Calculated properties

PtAl2 (space group Fm-3m, cubic), fluorite phase, under isotropic tensile stress
functional: DFT-PBEsol
remark: not checked against measurements; in r2SCAN an instability sets in before the peak
theoretical isotropic tensile strength σ_th (first peak in true stress): 21.6 GPa
average linear strain (engineering) at peak stress: 14 %